Computed values

M11-L gives ScZrIr$_{2}$ (#123) a mean density of states in a window of roughly ±0.4 eV centred on E$_{F}$ of 0.519 states/eV per atom.
DFT-LDA gives the (010) facet of CaLaAgTe$_{3}$ (#11) (8.7 Å thick film) a theoretical band gap of 1.02 eV.